DFT results

Nb7Mo [I4/mmm] by GFN1-xTB (tight binding) => C44 47.67 GPa, polycrystalline Poisson's ratio ν (Hill average) 0.336
SrCF [#12], -1.5% biaxial strain in the (001) plane by HSE => maximum first-shell bond length around carbon 1.247 angstrom, strain perpendicular to the (001) plane 1.359 %
LiFePb₂O₆ [#87] by GGA-PBEsol => net magnetic moment μ 0.16 μ_B/atom
Sc₆AlSn [#123] by r²SCAN => unit cell dimension a 4.467 angstrom, c 8.940 angstrom, ρ_calc 3.867 g/cm³, mean NN distance 3.124 angstrom, shortest center-to-vertex distance in the Al coordination polyhedron 3.113 angstrom, maximum first-shell bond length around aluminum 3.159 angstrom
Cr₃C₂ [#63], +3% biaxial strain in the (001) plane by r²SCAN => maximum first-shell bond length around chromium 2.186 angstrom, strain perpendicular to the (001) plane -2.187 %
Cd₆Au [#148], on the lattice of Cd6Cu by DFT-LDA => DOS near E_F (about ±0.2 eV) 0.279 states/eV per atom
MgCd₄S₄Se [#44] by GGA-PBEsol => Debye characteristic temperature from elastic data 222.0 K
AgCo2GaTe4 [I-42m] by SevenNet-0 (machine-learned potential) (remark: not the ground state) => G_Hill 14.98 GPa, polycrystalline Young's modulus (Hill) 40.85 GPa, C11 66.89 GPa, C12 44.42 GPa, C13 42.78 GPa, C33 58.35 GPa
YCoIn [#12] by PET-OMat-S (machine-learned potential) => bulk modulus B_0 73 GPa
Pb4Bi4Se5Te5 [Pm], +1.6% biaxial strain in the (001) plane by r2SCAN+rVV10 => calculated E_g (direct) 0.738 eV
PbZrO₃ [#11], +2.4% uniaxial strain along [010], other dimensions held by PET-OMAD-S (machine-learned potential) => strain energy E_s 4.313 meV atom⁻¹, uniaxial normal stress (compression negative) 3.969 GPa
HfPtGe [#62] by GGA-PBEsol => G_Hill 89.34 GPa, polycrystalline Young's modulus (Hill) 232.2 GPa, polycrystalline Poisson's ratio ν (Hill average) 0.299, isotropic aggregate V_P 4.569 km/s, transverse elastic wave velocity in the polycrystal 2.445 km/s, Debye characteristic temperature from elastic data 319.2 K
Na₂ThAs₂ [#164], on the lattice of Na2ThP2 by r2SCAN+SOC => calculated VBM–CBM gap 1.51 eV
Lu₂InGaC₂O₂ [#156] by WC => CBM effective mass 0.26 mₑ
La₂Pd₄Al₃Si [#115], +0.8% biaxial strain in the (100) plane by GGA-PBEsol => strain energy E_s 1.155 meV atom⁻¹, average in-plane stress (tensile positive) 1.336 GPa
Zr₃VTa₆Si₈ [#1] by GGA-PBEsol => net magnetic moment μ 0.02 μ_B/atom
Hf₂Nb₃AlN₆ [#38] by SevenNet-0 (machine-learned potential) => average volume per atom 11.0 Å³ per atom
C₃H₃BrN₂S₃ [#11], -1.5% biaxial strain in the (001) plane by HSEsol => calculated E_g (direct) 2.282 eV
FeMn3Ni3 [R3m], -0.8% uniaxial strain along [0001] by r²SCAN => DOS near E_F (about ±0.2 eV) 1.446 states/eV per atom, strain energy E_s 0.879 meV atom⁻¹, uniaxial normal stress (compression negative) -3.708 GPa
Hg₄As₃P₅ [#1] by LAK (remark: doubtful: it includes the strain energy of another functional's geometry) => ΔE_f 0.18 eV per atom
Sc₂Fe₉Ga [#123] by GGA-PBEsol => average volume per atom 12.6 Å³ per atom
TaNbIr₆ [#187], +4.5% biaxial strain in the (0001) plane, other dimensions held by vdW-DF-C09 => calculated VBM–CBM gap 0.00 eV
Sr₂VNbO₆ [#12], spins ferromagnetic by GGA-PBEsol => ΔE_f -2.93 eV per atom
Li₂YScTe₄ [#2] by SevenNet-l3i5 (machine-learned potential) => average volume per atom 27.3 Å³ per atom